First-principles data

## orthorhombic SrMg₅Si₂ [Immm]
DFT (r2SCAN) results
interband ε_2 at 3 eV: 20
interband ε_2 at 5 eV: 3.7

## cubic HfTiCoNi [F4̄3m]
DFT (r2SCAN) results
interband ε_2 at 0.5 eV: 66
interband ε_2 at 0.75 eV: 47
interband ε_2 at 1 eV: 30
interband ε_2 at 1.25 eV: 23
interband ε_2 at 1.5 eV: 17
interband ε_2 at 2 eV: 14

## tetragonal Ti₂NiGa [P4/mmm]
DFT (r2SCAN) results
interband ε_2 at 3 eV: 18
interband ε_2 at 5 eV: 11

## Pd4GaBi [Pmna]
DFT (r2SCAN) results
interband ε_2 at 3 eV: 11
interband ε_2 at 5 eV: 7.0

## Mg4NiPtIn2 [P-6m2]
DFT (r2SCAN) results
interband ε_2 at 3 eV: 12
interband ε_2 at 5 eV: 5.0

## tetragonal Y₅Ru₄Ag [P4/mmm]
DFT (r2SCAN) results
interband ε_2 at 0.5 eV: 79
interband ε_2 at 0.75 eV: 36
interband ε_2 at 1 eV: 18
interband ε_2 at 1.25 eV: 16
interband ε_2 at 1.5 eV: 13
interband ε_2 at 2 eV: 12

## orthorhombic Nb₂NiS₅ [Cmcm]
r²SCAN+rVV10 results
interband ε_2 at 0.5 eV: 10
interband ε_2 at 0.75 eV: 8.8
interband ε_2 at 1 eV: 7.5
interband ε_2 at 1.25 eV: 7.7
interband ε_2 at 1.5 eV: 10
interband ε_2 at 2 eV: 17

## La6GaSi2 [Immm]
DFT (r2SCAN) results
interband ε_2 at 0.5 eV: 64
interband ε_2 at 0.75 eV: 46
interband ε_2 at 1 eV: 38
interband ε_2 at 1.25 eV: 36
interband ε_2 at 1.5 eV: 28
interband ε_2 at 2 eV: 22

## tetragonal CaNiGe [I4₁md]
DFT (r2SCAN) results
interband ε_2 at 0.5 eV: 63
interband ε_2 at 0.75 eV: 52
interband ε_2 at 1 eV: 37
interband ε_2 at 1.25 eV: 24
interband ε_2 at 1.5 eV: 17
interband ε_2 at 2 eV: 11

## hexagonal Mg₄Pt₂AlSi [P6̄m2]
DFT (r2SCAN) results
interband ε_2 at 0.5 eV: 6.0
interband ε_2 at 0.75 eV: 23
interband ε_2 at 1 eV: 15
interband ε_2 at 1.25 eV: 13
interband ε_2 at 1.5 eV: 13
interband ε_2 at 2 eV: 18

## tetragonal BaAg₂BS₄ [I4̄2m]
DFT (r2SCAN) results
interband ε_2 at 0.5 eV: 17
interband ε_2 at 0.75 eV: 15
interband ε_2 at 1 eV: 5.1
interband ε_2 at 1.25 eV: 2.6
interband ε_2 at 1.5 eV: 2.5
interband ε_2 at 2 eV: 1.3

## hexagonal LaAl₃Si₂ [P6/mmm]
DFT (r2SCAN) results
interband ε_2 at 0.5 eV: 92
interband ε_2 at 0.75 eV: 58
interband ε_2 at 1 eV: 35
interband ε_2 at 1.25 eV: 39
interband ε_2 at 1.5 eV: 34
interband ε_2 at 2 eV: 27

## tetragonal Na₂PdH₂ [I4/mmm]
DFT (r2SCAN) results
interband ε_2 at 3 eV: 2.3
interband ε_2 at 5 eV: 2.3

## monoclinic Pt₄AlSi₃ [Pm]
DFT (r2SCAN) results
interband ε_2 at 3 eV: 18
interband ε_2 at 5 eV: 11

## TaNbGe [Fmmm]
DFT (r2SCAN) results
interband ε_2 at 3 eV: 16
interband ε_2 at 5 eV: 11

## orthorhombic Pd₅Zn₂As [Pbam]
DFT (r2SCAN) results
interband ε_2 at 3 eV: 11
interband ε_2 at 5 eV: 6.6

## tetragonal Pd₅Ga₂Sn [I4/mcm]
DFT (r2SCAN) results
interband ε_2 at 0.5 eV: 54
interband ε_2 at 0.75 eV: 38
interband ε_2 at 1 eV: 30
interband ε_2 at 1.25 eV: 17
interband ε_2 at 1.5 eV: 14
interband ε_2 at 2 eV: 23

## BaRhO3 [P63/mmc]
DFT (r2SCAN) results
interband ε_2 at 3 eV: 2.0
interband ε_2 at 5 eV: 7.6

## Ba2ZnAl4Si3 [P-4m2]
DFT (r2SCAN) results
interband ε_2 at 0.5 eV: 33
interband ε_2 at 0.75 eV: 31
interband ε_2 at 1 eV: 29
interband ε_2 at 1.25 eV: 28
interband ε_2 at 1.5 eV: 24
interband ε_2 at 2 eV: 21

## orthorhombic Mg₆RhBi₂ [Immm]
r²SCAN+rVV10 results
interband ε_2 at 3 eV: 13
interband ε_2 at 5 eV: 6.1

## Sr3Zn2In3 [Cmcm]
DFT (r2SCAN) results
interband ε_2 at 3 eV: 12
interband ε_2 at 5 eV: 3.9

## orthorhombic TiW₂Si₆ [C222]
DFT (r2SCAN) results
interband ε_2 at 3 eV: 19
interband ε_2 at 5 eV: 24

## orthorhombic MgRhCuGa [Pmmm]
DFT (r2SCAN) results
interband ε_2 at 3 eV: 12
interband ε_2 at 5 eV: 9.2

## monoclinic Cu₂AgZn₆ [C2/m]
DFT (r2SCAN) results
interband ε_2 at 0.5 eV: 86
interband ε_2 at 0.75 eV: 55
interband ε_2 at 1 eV: 36
interband ε_2 at 1.25 eV: 20
interband ε_2 at 1.5 eV: 16
interband ε_2 at 2 eV: 25